Computed values

GGA-PBEsol gives SrCuAgSnSSe3 (space group P1) a minimum optical phonon frequency ω_min at the Γ point (imaginary modes negative) of 24.88 cm⁻¹.
GGA-PBEsol predicts that In2Al4N5P (space group P3m1) has a minimum optical phonon frequency ω_min at the Γ point (imaginary modes negative) of 47.90 cm⁻¹.
HSE gives Li4AgNI2 (space group Immm) a minimum optical phonon frequency ω_min at the Γ point (imaginary modes negative) of 53.94 cm⁻¹.
GGA-PBEsol gives KTaO3 (potassium tantalate) (space group Cmmm) a minimum optical phonon frequency ω_min at the Γ point (imaginary modes negative) of 55.19 cm⁻¹.
GGA-PBEsol predicts that Ag2AlGaSSe3 (space group P1) has a minimum optical phonon frequency ω_min at the Γ point (imaginary modes negative) of 23.45 cm⁻¹.
HSE12 gives PdIn2 (space group I4/mcm) a minimum optical phonon frequency ω_min at the Γ point (imaginary modes negative) of 78.03 cm⁻¹.
r²SCAN predicts that HfTiAu2 (space group P4mm) (-0.75% biaxial strain in the (001) plane) has a minimum optical phonon frequency ω_min at the Γ point (imaginary modes negative) of 97.97 cm⁻¹.
r²SCAN gives Hg8SeTe7 (space group P-42m) a minimum optical phonon frequency ω_min at the Γ point (imaginary modes negative) of 12.03 cm⁻¹.
EAM (force field) gives MgZr3 (space group I4/mmm) (+1.5% biaxial strain in the (001) plane) a minimum optical phonon frequency ω_min at the Γ point (imaginary modes negative) of 134.8 cm⁻¹.
SG4 gives Hg2ZnSeTe2 (space group Imm2) a minimum optical phonon frequency ω_min at the Γ point (imaginary modes negative) of 17.45 cm⁻¹.
r²SCAN gives Ga4AlSb5 (space group I-4m2) a minimum optical phonon frequency ω_min at the Γ point (imaginary modes negative) of 47.28 cm⁻¹, a direction-averaged lattice contribution to the thermal conductivity at 300 K of 31.21 W/m·K, an in-plane (⊥ c) lattice thermal conductivity at 300 K of 35.10 W/m·K and an average κL at 300 K (isotopically pure) of 31.84 W/m·K.
GGA-PBEsol predicts that Ni2B (space group I4/mcm) (-1% biaxial strain in the (001) plane) has a minimum optical phonon frequency ω_min at the Γ point (imaginary modes negative) of 155.2 cm⁻¹.
r²SCAN predicts that FrCs3Br4 (space group Cmmm) (-1.5% biaxial strain in the (010) plane) has a minimum optical phonon frequency ω_min at the Γ point (imaginary modes negative) of 21.29 cm⁻¹, a mean electronic dielectric constant ε∞ of 2.502 and a zero-frequency electronic refractive index (directional average) of 1.582.
GGA-PBEsol predicts that InLuZn (space group P-62m) (on the lattice of MgLuZn) has a minimum optical phonon frequency ω_min at the Γ point (imaginary modes negative) of 71.93 cm⁻¹.
r²SCAN gives Ir2PdGa (space group P4/mmm) a minimum optical phonon frequency ω_min at the Γ point (imaginary modes negative) of 16.38 cm⁻¹.
r²SCAN predicts that HgZn4Te5 (space group P3m1) has a minimum optical phonon frequency ω_min at the Γ point (imaginary modes negative) of 14.58 cm⁻¹.
r²SCAN gives LuInSe2 (space group R3m) (+0.5% biaxial strain in the (0001) plane) a minimum optical phonon frequency ω_min at the Γ point (imaginary modes negative) of 37.28 cm⁻¹.
GGA-PBEsol gives Ba2LaNbO6 (space group I4/m) (+1.6% uniaxial strain along [100], other dimensions held) a minimum optical phonon frequency ω_min at the Γ point (imaginary modes negative) of -68.10 cm⁻¹.
Stillinger-Weber (force field) gives CdZn4Se5 (space group R3m) (-2.25% biaxial strain in the (0001) plane, other dimensions held) a minimum optical phonon frequency ω_min at the Γ point (imaginary modes negative) of 40.37 cm⁻¹.
N12 predicts that In4P3Sb (space group I-42m) has a minimum optical phonon frequency ω_min at the Γ point (imaginary modes negative) of 60.03 cm⁻¹.
PET-OMAD-S (machine-learned potential) gives In3Ga2P5 (space group I-4m2) a minimum optical phonon frequency ω_min at the Γ point (imaginary modes negative) of 53.75 cm⁻¹, a direction-averaged lattice contribution to the thermal conductivity at 300 K of 35.07 W/m·K, an in-plane (⊥ c) lattice thermal conductivity at 300 K of 40.23 W/m·K and an average κL at 300 K (isotopically pure) of 35.89 W/m·K.
PET-MAD-S 1.6 (machine-learned potential) gives orthorhombic SrCuO2 (at 5 GPa) a minimum optical phonon frequency ω_min at the Γ point (imaginary modes negative) of 74.40 cm⁻¹.
HSEsol predicts that MgLa2Y (space group P4/mmm) has a minimum optical phonon frequency ω_min at the Γ point (imaginary modes negative) of -42.43 cm⁻¹.
MACE-MPA-0 (machine-learned potential) gives HfIrGe (space group P-6m2) a minimum optical phonon frequency ω_min at the Γ point (imaginary modes negative) of 75.65 cm⁻¹.
BEEF-vdW predicts that Ba2AgAs (space group Fm-3m) has a minimum optical phonon frequency ω_min at the Γ point (imaginary modes negative) of 73.40 cm⁻¹.
PET-OMat-S (machine-learned potential) predicts that Sc4Pd3PtBi4 (space group P-43m) has a minimum optical phonon frequency ω_min at the Γ point (imaginary modes negative) of 68.79 cm⁻¹.
r²SCAN gives InB2AlN4 (space group I-4) a minimum optical phonon frequency ω_min at the Γ point (imaginary modes negative) of 254.4 cm⁻¹.
r²SCAN predicts that In6N2P2SbAs (space group P1) has a minimum optical phonon frequency ω_min at the Γ point (imaginary modes negative) of 49.94 cm⁻¹.
GGA-PBEsol gives Hf2GaBi3 (space group P-4m2) a minimum optical phonon frequency ω_min at the Γ point (imaginary modes negative) of 59.62 cm⁻¹.
PET-OMat-S (machine-learned potential) predicts that δ′-dititanium nitride (-1% biaxial strain in the (001) plane) has a minimum optical phonon frequency ω_min at the Γ point (imaginary modes negative) of 211.7 cm⁻¹.
r²SCAN gives CsScW2O8 (space group P-3m1) a minimum optical phonon frequency ω_min at the Γ point (imaginary modes negative) of 16.06 cm⁻¹, a mean electronic dielectric constant ε∞ of 2.840, a zero-frequency electronic refractive index (directional average) of 1.685 and a ne − no of -0.053.
PET-OMat-S (machine-learned potential) predicts that MgSn4Se5 (space group R-3m) (+0.5% biaxial strain in the (0001) plane) has a minimum optical phonon frequency ω_min at the Γ point (imaginary modes negative) of 21.48 cm⁻¹.